rev-vdW-DF2 run on reaction Cu(acac)* + H* → Cu* + Hacac* on Al/Cu-terminated θ-CuAl2(101), Hacac: acetylacetone (enol), acac: acetylacetonate (remark: the surface itself rearranges; a lower path, on which other bonds change too, may exist; an earlier saddle may be higher) finished: Cu-O bond length in the transition state (breaking bond) = 3.48 Å, length of the forming O-H bond in the transition state = 1.15 Å, magnitude of the imaginary frequency at the transition state in the rigid-slab approximation = 758 cm-1, Q_ads^TS (Bader, net) = -1.85 e, ΔE_ZPE‡ for the forward reaction = -0.06 eV